Calculated properties

Compound; Space group; System; Theory; Remark; Result; measured
MgSc₂SnO₆; -; thin film exposing the (101̄0) face, about 9 Å thick (on the ordered crystal's own axes); r2SCAN; -; electron affinity (EA) 3.81 eV; -
Ti₂IrSi₂; C2/m; (010) face, 5.8 Å film; r2SCAN; -; "average distance from each atom to its closest neighbor 2.444 Å; film thickness measured between the outermost atomic centers 4.527 Å; shortest interatomic distance d_min 2.266 Å"; -
TaNb2WSe8; Pmm2; neutral O interstitial, 24-atom cell, from the pure elements; HSE06+D3(BJ); doubtful: it includes the strain energy of another functional's geometry; E_form -1.46 eV; -
CoCr₂Se₄; C2/m; (110) face, 3.4 Å film; PBEsol; doubtful; calculated VBM–CBM gap 0.00 eV; -
Cs₄Rb₄TeSe₃; I4mm; -; SevenNet-0 (machine-learned potential); -; "VRH shear modulus G 4.88 GPa; VRH-averaged elastic modulus E 12.93 GPa; maximum zone-centre phonon frequency ω_max of the modelled cell 82.91 cm^-1; E_mix (ref. CsRbTe and CsRbSe, both P4/nmm) 5.404 meV per atom; isotropic Poisson ratio (VRH) 0.326; vL (polycrystal) 2.349 km/s"; -
HfTi3As2P2; P3m1; (11-20) surface, 8.9 Å film; optB88-vdW; -; calculated VBM–CBM gap 0.00 eV; -
barium metatantalate; C2/m; -; LDA; -; calculated min. direct gap 4.000 eV; BaTa2O6 (tetragonal, P4/mbm): band gap 3.8 eV
MnFe₂PtNi₄; Amm2; -; PBEsol; -; bulk modulus K 209 GPa; -